DFT results

Calculations on monoclinic AgAuLaPd₂Pt in Cm, No. 8 with DFT-r2SCAN yield an atomic volume of 18.9 Å³ per atom.

Calculations on tetragonal AgAuGeMgS₄ in I4̄, No. 82 with MACE-MPA-0 (machine-learned potential) yield an atomic volume of 22.8 Å³ per atom.